Calculated properties

Si-doped Σ9 (114)[1-10] symmetric tilt grain boundary in fcc Rh, taking the place of rhodium atoms, 3.26 solute atoms per square nanometre by DFT (r2SCAN) → shortest Si-Rh distance 2.37 Å, shortest Si-Si distance 2.69 Å, Bader charge of the Si solute 1.15 e, expansion normal to the boundary, relative to the clean one -0.04 Å